When W incorporated on the Hf sublattice next to H in an interstitial position in ZrHfO4 in Pc, no. 7 (polar orthorhombic phase, Hf and Zr in alternate (001) planes, charge -1, spin 1, about C1 symmetry, nucleus: Hf with 7 O at 2.04 to 2.28 Å, 3.34 Å from the atom with the most spin) is calculated with PBEsol on HSE06 geometries (remark: hardly checked against measurements for such a metal; the isotropic part lacks core polarization), the Hf-177 isotropic HFCC is 5.35 MHz and the axial part (A∥ − A_iso)/2 of the ¹⁷⁷Hf hyperfine tensor is 0.31 MHz.

When Zr on Hf's site next to interstitial N in monoclinic HfO2 in P21/c (charge +2, spin 1/2, about C1 symmetry, nucleus: Hf with 7 O at 2.02 to 2.24 Å and 1 N at 2.59 Å, 2.59 Å from the atom with the most spin) is calculated with HSE06 (remark: the isotropic part lacks core polarization), the Hf-177 isotropic HFCC is 11.3 MHz and the axial part (A∥ − A_iso)/2 of the ¹⁷⁷Hf hyperfine tensor is 0.84 MHz.

When N on O's site next to P on Si's site in HfSiO4 in I41/amd (charge +1, spin 1/2, about Cs symmetry, nucleus: Hf with 7 O at 2.07 to 2.29 Å and 1 N at 2.24 Å, 2.24 Å from the atom with the most spin) is calculated with DD-PBE0 on HSE06 geometries (remark: the isotropic part lacks core polarization), the Hf-177 isotropic HFCC is -18.8 MHz and the axial part (A∥ − A_iso)/2 of the ¹⁷⁷Hf hyperfine tensor is -1.16 MHz.

When Al incorporated on the Si sublattice next to Hf incorporated on the Si sublattice in beta-Si3N4 (charge 0, spin 1/2, about Cs symmetry, nucleus: Hf with 5 N at 1.97 to 2.78 Å, part of the defect, 2.02 Å from the atom with the most spin) is calculated with PBEsol on HSE06 geometries (remark: the isotropic part lacks core polarization), the Hf-177 isotropic HFCC is -17.7 MHz and the axial part (A∥ − A_iso)/2 of the ¹⁷⁷Hf hyperfine tensor is 4.03 MHz.